KIn(SO4)2 in C2/m by HSE => calculated band gap 6.01 eV